{"formula": "Sr2Pd4AuGa3", "sg": "P-4m2", "case": "neutral V_Pd center (site 1 of 3), 30-atom cell, from the pure elements", "xc": "DFT-r2SCAN", "formation enthalpy [eV]": 1.49}
{"formula": "BiIn2Sb3Te9", "sg": "Cm", "case": "sheet, 2 layers", "xc": "rVV10", "CBM depth below vacuum [eV]": 5.08}
{"formula": "CaCu2Al2", "sg": "I4/mmm", "case": "Ge_Al center, 1 in 10", "xc": "r2SCAN+D3(BJ)", "substitution energy E_sub [eV]": -0.16}
{"formula": "UWN4", "sg": "P4/mmm", "xc": "DFT-PBEsol", "D(E) averaged from about 0.4 eV below to about 0.4 eV above EF [states/eV per atom]": 0.419}
{"formula": "CsRbAgAuSSe", "sg": "P1", "xc": "DFT-PBEsol", "remark": "doubtful: it relaxed to a cell whose proportions differ from the given one's by over 8%", "electron effective mass m* [mₑ]": 0.40}
{"formula": "Hf2Te", "sg": "C2/m", "xc": "PET-OMAD-S (machine-learned potential)", "formation energy [eV/atom]": -0.55}
{"formula": "LaPd2Ga", "sg": "R-3m", "xc": "TM", "theoretical electronic band gap [eV]": 0.00}
{"formula": "La2Ir2Cu", "sg": "Immm", "case": "(100) surface, 8.6 Å film", "xc": "BEEF-vdW", "remark": "doubtful", "D(E) averaged from about 0.2 eV below to about 0.2 eV above EF [states/eV per atom]": 0.718}
{"formula": "MoRu2", "case": "film with its surfaces parallel to the (0001) planes, about 13 Å thick, with Ni for the outermost Ru", "xc": "vdW-DF3-opt1", "D(E) averaged from about 0.2 eV below to about 0.2 eV above EF [states/eV per atom]": 0.899}
{"formula": "Zr3RuRh2", "sg": "P-3m1", "xc": "DFT-r2SCAN", "cell length a [Å]": 4.634, "lattice constant c [Å]": 5.655, "mass density [g/cc]": 9.166, "average nearest-neighbor distance ⟨dNN⟩ [Å]": 2.827, "smallest interatomic separation [Å]": 2.827}
{"formula": "MgSn7O8", "sg": "Amm2", "case": "two-dimensional (2D) nanosheet, 1 layer", "xc": "rev-vdW-DF2", "remark": "doubtful", "IP [eV]": 5.23}
{"formula": "Fe2InGa3Se8", "sg": "C2", "xc": "DFT-r2SCAN", "magnetic moment per atom [μB per atom]": 0.57}
{"formula": "ordered Mg0.75Zn0.25O", "sg": "Imm2", "case": "(100) surface, 5.2 Å film", "xc": "SevenNet-l3i5 (machine-learned potential)", "E_surf [J/m2]": 1.10}
{"formula": "ilmenite-type CaSnO3", "case": "Y_Ca center, 1 in 8", "xc": "SevenNet-l3i5 (machine-learned potential)", "substitution energy E_sub [eV]": -0.73}
{"formula": "Y5HfN6", "sg": "C2/m", "xc": "PET-OMAD-S (machine-learned potential)", "V/N [Å3/atom]": 13.6}
{"formula": "Zn4Hg4TeSSe6", "sg": "Pm", "xc": "MACE-MPA-0 (machine-learned potential)", "isotropic aggregate VS [km s⁻¹]": 1.528, "θD^el [K]": 169.6}
{"formula": "TiMoC", "sg": "I4_1md", "case": "(110) surface, 4.5 Å film", "xc": "DFT-r2SCAN", "E_surf [J/m2]": 2.82}
{"formula": "ordered Sr1.5Ca0.5Zn", "sg": "P4mm", "case": "(110) surface, 8.1 Å film", "xc": "DFT-HSE06", "work function [eV]": 2.75}
{"formula": "ordered Ga0.5Al0.5Bi", "sg": "R3m", "xc": "DFT-r2SCAN", "cell length a [Å]": 4.500, "lattice constant c [Å]": 22.02, "mass density [g/cc]": 6.638, "average nearest-neighbor distance ⟨dNN⟩ [Å]": 2.752, "smallest interatomic separation [Å]": 2.750}
{"formula": "U2Cu4As5", "sg": "I4/mmm", "case": "(101) surface, 3.9 Å film", "xc": "DFT-r2SCAN", "magnetic moment per atom [μB per atom]": 0.32}
{"formula": "TaVAl6", "sg": "P4/mmm", "xc": "DFT-PBEsol", "K0 [GPa]": 134}
{"formula": "SiGeS2", "sg": "C2", "xc": "rev-vdW-DF2", "mixing energy relative to SiS and GeS in the Imma structure [meV per atom]": 14.61}
{"formula": "stannite-type Cu2CdSnS4", "case": "Ir_Sn center, 1 in 4", "xc": "DFT-r2SCAN", "cell length a [Å]": 5.562, "lattice constant c [Å]": 10.75, "mean dopant–neighbour distance over the 4 closest atoms [Å]": 2.262, "ΔV/V (per-atom volumes) [%]": -1.946}
{"formula": "RbFeO6I", "sg": "P312", "xc": "DFT-r2SCAN", "remark": "doubtful", "electron effective mass m* [mₑ]": 6.64}